Simulation summary

amorphous InGaZnO4 of low density (4.75 g/cm³), interstitial H (charge 0; with a neutral H atom or a hole on O); HSE06 on r2SCAN geometries (remark: not checked against measurements; a learned potential made the glass; such forms are almost never the stable ones; some sites aren't minima in HSE06; most sites ionize in HSE06); average overall EPR linewidth (standard deviation) from In, Ga and H hyperfine interactions for 7 sites: 34.1 mT; rms width of the whole ESR spectrum from In, Ga and H hyperfine splittings (smallest of 7 sites): 15.5 mT; square root of the second central moment of the full In, Ga and H EPR hyperfine pattern, maximum over 7 sites: 99.3 mT; standard deviation (1σ) across 7 sites of the overall rms ESR linewidth from In, Ga and H hyperfine coupling: 29.9 mT
wurtzite gallium mononitride (P6$_3$mc), Mn dopant on a Ga site, charge +2, spin 1, about C3v symmetry; hybrid DFT (HSE06); total spin population on the Ga atoms: 0.10 electrons; total spin population on the Mn atoms: 2.26 electrons; total spin population on the N atoms: -0.36 electrons
amorphous InGaZnO_x (In/Ga/Zn molar ratio 4/2/3), O atom (neighbours Ga at 1.86 Å (which has 4 O), Ga at 1.90 Å (4 O), In at 2.18 Å (5 O); 2.46 Å from the defect) at an O vacancy (charge 0; the missing O was bonded to 3 In; nearest metals In at 1.6 Å, In at 2.0 Å, In at 2.2 Å, Ga at 3.0 Å and Zn at 3.2 Å), 1 eV broadening, energy scale calibrated to ZnO's measured peak; LAK with a full core hole on r2SCAN geometries (remark: such values missed their lab check; a learned potential made the glass); oxygen K-edge XAS onset (0.25 Mb cross-section threshold): 532.40 eV; E$_{centroid}$ (O K-edge XAS, 528–548 eV): 538.67 eV; 1st peak energy in O K-XANES (of 3 peaks): 536.2 eV; O K-edge absorption peak energy (2nd of 3 peaks): 537.9 eV; energy position of peak 3 of 3 in the O K-edge absorption spectrum: 547.0 eV
third transition state in the aqueous cleavage of the Si-O bond of Si(OSiH3)2F-OSiH3 (a cluster model of SiO2) by water (helped by H3PO4), 3 further explicit waters, etchant at 1 mol/L, associative path; at this point: H transfer; ωB97M-V/SMD//B3LYP-D4; WBI of the Si–O bond to the leaving group: 0.44; q$_{IAO}$(central Si): 1.91 e; IAO atomic charge on the departing O atom: -0.91 e
otherwise H-covered Si(111), band of the symmetric Si-H stretch of SiH3 bonded to Si (one mode per cell) at the reacting site after the step SiH4(g) → SiH3* + H* (at two neighbouring top atoms (bare Si and bare Si)), 1.2 nm² cell; r2SCAN+rVV10 (remark: the product may have lower forms); vibrational frequency in the harmonic approximation: 2199 cm⁻¹; anharmonic frequency (Morse estimate): 2122 cm⁻¹; ν̃_harm with H replaced by ²H: 1564 cm⁻¹
L12 PtCu$_3$; r2SCAN with spin–orbit coupling + Boltzmann transport (remark: the same calculation in r2SCAN missed its lab check); phonon-limited electron mean free path at 295 K, calculated as ρλ divided by the phonon-limited resistivity: 21.9 nm; current-weighted electron mean free path at 295 K: 25.4 nm
oxygen-vacancy–nitrogen complex near the interface of an amorphous HfO$_2$ film on amorphous In$_2$O$_3$, 1.0 Å into the amorphous HfO2 from interface 1; HISS (remark: one site in one model; a lower structure may be missing; includes a wider rearrangement of the stack; not checked against measurements); passivation energy with respect to molecular N$_2$ for E$_F$ at midgap of amorphous In$_2$O$_3$ (exothermic < 0): 0.70 eV; passivation energy relative to NH$_3$ less 3/2 H$_2$, E$_F$ at midgap of amorphous In$_2$O$_3$ (negative if exothermic): 1.93 eV
O vacancy near the interface of SiO$_2$ on Si$_{0.75}$Ge$_{0.25}$(001) strained to Si, 0.9 Å into the Si0.75Ge0.25 from interface 1, total charge 0, reaction: Si-Si + H2O → Si-OH + H-Si; RPBE (remark: one path at one site in one model; not checked against measurements); forward energy barrier: 1.08 eV; E$_a$,rev: 1.42 eV; total-energy change from initial to final state: -0.35 eV
bare Co(0001), ordered monolayer of the phosphonic acid C8H19O3P (R-PO(OH)2 → RPO3H* + ½ H2, R = octyl), 3.17 molecules per nm², 1 per cell; rev-vdW-DF2 (remark: not checked against measurements); grafting energy per molecule from the vapour onto the ungrafted surface (favourable when negative): -2.22 eV; monolayer formation energy per unit area from the uncoated surface and the gas (negative if favourable): -7.0 eV/nm²; φ (uncoated substrate): 5.22 eV
oxygen vacancy in amorphous mixed Ga–Zn oxide, metal ratio Ga:Zn = 2:1, 168-atom sample no. 8; HSE06 (relaxed in HSE06) + transition-state theory with r2SCAN prefactors (remark: a learned potential made the glass; not checked against measurements; the highest saddle's energy is only estimated; corrected for the glass's own relaxation); activation energy of the defect diffusion coefficient, charge +2, 100–400 °C: 1.43 eV; log₁₀(D₀ / cm² s⁻¹) for charge state +2, 100–400 °C: -2.2
reaction Ni(iPr-amd)* → Ni(CH3CH(CH3)NC(CH3)NC(CH3)CH3)* + H* on Al/Ni-terminated NiAl(110), iPr-amd: N,N'-diisopropylacetamidinate; harmonic transition-state theory on optB88-vdW//rev-vdW-DF2 (remark: the same calculation in rev-vdW-DF2 missed its lab check on barriers); lg(k$_{fwd}$/s⁻¹) at 200 °C: 0.3; lg(k$_{fwd}$/s⁻¹) at 300 °C: 2.6; lg(k$_{fwd}$/s⁻¹) at 400 °C: 4.3; log10 of the site-normalized backward rate constant in s⁻¹ at unit coverages, 300 °C: 7.0
anosovite-type tritantalum pentanitride, As dopant on a Ta site, on the 8f site with 6 N neighbours at a mean 2.09 Å; DD-RSH-CAM (remark: this charge state isn't settled); As–N nearest-neighbour bond length for charge -2: 1.87 Å; As off-site displacement, q = -2: 0.18 Å
elementary step HCOOH* → CHOH* + O* on CO-covered Rh(111) with 6.0 preadsorbed CO per nm², 1.01 nm² cell; harmonic transition-state theory on rev-vdW-DF2 (remark: this method missed its lab check on clean surfaces' barriers); lg(k$_{fwd}$/s⁻¹) at 200 °C: -2.0; lg(k$_{fwd}$/s⁻¹) at 300 °C: 0.4; lg(k$_{fwd}$/s⁻¹) at 400 °C: 2.0; log10 of the site-normalized backward rate constant in s⁻¹ at unit coverages, 300 °C: 6.5; log10 of the reactive sticking coefficient at 300 °C, neglecting site blocking by the layer: -7.7
the gas-phase ligand exchange Al(CH3)2Cl + SiH3N(CH3)2 → Al(N(CH3)2)(CH3)2 + SiH3Cl; ωB97X-D3(BJ); ΔS of reaction at 1 bar and 298 K: -25.5 J/(mol K); ΔZPE of reaction: 0.1 kJ/mol
clean (111) surface of copper, F atom (bonded to 3 Cu of the surface; one of 3 alike) of reacted BrF3 (split into Br (on Cu) and 3 × F (on Cu)), coverage 1.14 per nm²; PBEsol ΔSCF on r2SCAN+rVV10 geometries (remark: not checked against measurements; other products may be lower); F 1s CLS w.r.t. site-averaged Br-bound F in BrF$_3$(g) (adsorbate-free surface WF added): -4.55 eV
N_O defect in a-In-Zn-O (In/Zn = 2/1); DFT (r2SCAN) (remark: a learned potential made the glass; not checked against measurements, and a related check on crystals missed); transition energy E(+1/-1), standard deviation over sites: 0.24 eV; intersite standard deviation of the height of the (+1/-1) level above the top of the valence band: 0.23 eV
F_O defect in a-Ga-Zn-O (Ga/Zn = 1/5), mean over sites, Fermi level at the conduction band minimum, against ½F2 and ½O2; hybrid DFT (HSE06) (remark: a learned potential made the glass; not checked against measurements); ΔE$_f$ (charge +1): -0.51 eV
splitting of chemisorbed W(CO) into a tungsten adatom and adsorbed CO on W(110); harmonic transition-state theory on optB88-vdW//rev-vdW-DF2 (remark: the same calculation in rev-vdW-DF2 missed its lab check on barriers); lg(k$_{fwd}$/s⁻¹) at 200 °C: 11.8; lg(k$_{fwd}$/s⁻¹) at 300 °C: 12.0; lg(k$_{fwd}$/s⁻¹) at 400 °C: 12.2; log10 of the site-normalized backward rate constant in s⁻¹ at unit coverages, 300 °C: 12.5
wurtzite-type Zn$_{0.67}$Mg$_{0.33}$O containing Ge at 2.08% of cation sites and charge-balancing cation vacancies at 2.08% of cation sites, stress-free, one quasi-random Zn30Mg16GeO48 cell, single domain; r2SCAN+rVV10; clamped-ion piezoelectric coefficient e33: -0.46 C/m2; ion-relaxation contribution to e33: 1.86 C/m2; frozen-ion elastic constant C33: 287 GPa
Hf(NH)Br adsorbed on the Hf/N-terminated HfN(100) surface; rev-vdW-DF2 (remark: the program warned about an electronic state); nitrogen–hydrogen bond length in the adsorbate: 1.02 Å
yttrium nickel germanide YNiGe$_2$ (Cmcm), r2SCAN structure, axes a < c < b; DFT (PBEsol); specific Sharvin conductance, (001) plane: 0.556 ×10¹⁵ S/m²; specific Sharvin conductance, (100) plane: 0.549 ×10¹⁵ S/m²; specific Sharvin conductance, (010) plane: 0.381 ×10¹⁵ S/m²; specific Sharvin conductance, (110) plane: 0.544 ×10¹⁵ S/m²; specific Sharvin conductance, (101) plane: 0.543 ×10¹⁵ S/m²; specific Sharvin conductance, (011) plane: 0.551 ×10¹⁵ S/m²
gas-phase reaction MoCl5 + Si(CH3)(OSiH3)3 → Mo(CH3)Cl4 + SiCl(OSiH3)3, second reactant: a molecular model of a methyl; surface modeled: a low-k organosilicate; ωB97M-V//ωB97X-D3(BJ) (remark: not checked against measurements); H(TS) − H(separated reactants) at 298 K on the doublet (S = 1/2) surface: 133.9 kJ/mol
gas-phase dissociative ionization e⁻ + GaH2(OMe) → GaH(OMe) + H⁺ + 2 e⁻; r2SCAN-D4//ωB97X-D3(BJ) (remark: not checked against measurements); minimum energy thermochemically required for the reaction at 0 K: 16.84 eV
wurtzite AlN (P63mc), La on Al's site, neutral, 1e20 defects/cm³, averaged over directions; HSE06 (partly with r2SCAN force constants) + T-matrix and Boltzmann transport (remark: the same calculation in r2SCAN missed its lab check; from a small supercell, whose images affect the defect strongly); 300 K lattice thermal conductivity with phonon MFPs boundary-limited to 20 nm: 27.7 W/(m K); 300 K lattice thermal conductivity with phonon MFPs boundary-limited to 100 nm: 54.8 W/(m K); 300 K lattice thermal conductivity with phonon MFPs boundary-limited to 1000 nm: 78.2 W/(m K)
beta-trisilicon tetranitride, interstitial Ti atom, net spin 2 μB at charge 0 and 1 μB at charge -1, in a metastable form at charge 0; DD-r2SCAN (remark: one charge is never the lowest (negative U); such values missed their lab check); spectral width of the emission at T = 0 K (e⁻ capture, initial q = 0): 0.44 eV; PL FWHM (0 K, hole capture, initial charge -1): 0.52 eV
germanium (Ge) (Fd$\bar{3}$m), interstitial K at the intrinsic stacking fault on (111), charge +1; r2SCAN (VASP); QTAIM charge of K at the energetically most favorable site in the fault: 0.6 e; closest potassium–germanium contact at the energetically preferred site inside the fault: 2.809 Å; Bader charge of K far from the fault: 0.6 e; d$_{min}$(K–Ge) far from the fault: 2.695 Å
bare Cu(111) as against amorphous HfO$_2$ with 6.7 × 10¹⁴ OH/cm², initial uptake of HfCl4 after the inhibitor trimethoxy(phenyl)silane (100 Pa; a full layer wherever it stays), precursor at 10 Pa; transition-state theory on optB88-vdW//r2SCAN+rVV10 (no better than guessing on published processes) (remark: r2SCAN+rVV10 missed its lab check on sticking probabilities; first steps on ideal surfaces, not a film's selectivity; one patch of a glass that a learned potential made; the limits are for a further step that takes 1 s or no time; this approach missed its lab check on selectivity; uptake on HfO2 is rough); lower limit of log_10[R$_{uptake}$(Cu(111))/R$_{uptake}$(HfO$_2$)] at 150 °C: 2.2; lower limit of log_10[R$_{uptake}$(Cu(111))/R$_{uptake}$(HfO$_2$)] at 250 °C: -0.2; lower limit of log_10[R$_{uptake}$(Cu(111))/R$_{uptake}$(HfO$_2$)] at 350 °C: -1.9; maximum log10 ratio of uptake rates, Cu(111) over HfO$_2$, at 150 °C (upper bound): 10.2; maximum log10 ratio of uptake rates, Cu(111) over HfO$_2$, at 250 °C (upper bound): 9.4; maximum log10 ratio of uptake rates, Cu(111) over HfO$_2$, at 350 °C (upper bound): 8.7
electron-induced heterolytic cleavage SnF$_2$(NH$_2$)$_2$ → SnF(NH$_2$)$_2$⁺ + F⁻ in the gas phase; r2SCAN-D4//ωB97X-D3(BJ) (remark: not checked against measurements); minimum energy thermochemically required for the reaction at 0 K: 9.17 eV
gaseous Rh(O2CH)⁻, quartet, anion of: (formato)rhodium; ωB97X-D3(BJ) (remark: a ground state's spin is unsure); minimum center–ligand bond length r(Rh–O): 2.459 Å; longest Rh–O distance from the central atom to a ligand: 2.471 Å; O-Rh-O bond angle: 54 degrees
Σ21 (4-21)[11-2] symmetric tilt grain boundary in bcc Ta; RPBE (remark: not checked against measurements); work of separation: 3.61 J m-2
(101) surface of α-cristobalite SiO$_2$ with Si-CH$_3$ groups at a coverage of 4.9 nm⁻², N atom (in F2N; bonded to 2 F, and to C of the surface) of reacted NF3 (split into CH3F2N (with CH3 from the slab, with no bond to the surface) and F (on Si)), coverage 0.61 per nm²; r2SCAN on r2SCAN+rVV10 geometries (remark: other products may be lower); ground-state Bader charge of N: 0.18 e
reaction NH* → H* + N* on Si-terminated ZrSi2(021) (axes c < a < b); r2SCAN+rVV10//rev-vdW-DF2 (remark: not checked against measurements); surface reaction energy ΔE, each adsorbate in its own cell: 0.04 eV